Calculated properties

Within PBEsol, a (100)-oriented film of SrPdAuAs2 (about 9 Å thick (on the ordered crystal's own axes), with Ag for the outermost Au) is found to have a vacuum work function of 4.06 eV. Within r2SCAN, the (11-20) surface plane of K4ZnSb2 (R-3m, #166) (8.9 Å film) is found to have an E_surf of 0.29 J/m^2. Zn_Al (site 1 of 2) in Ga3Al4P7 (Imm2, #44) (1 in 8) was studied in HSE06, where its computed widest band gap in the vicinity of the Fermi level equals 2.076 eV and its computed gap between the highest occupied and lowest unoccupied levels equals 0.000 eV. The (100) surface of Ta4W (I4/m) (10.9 Å film) was studied in r2SCAN, where its vacuum work function equals 4.04 eV.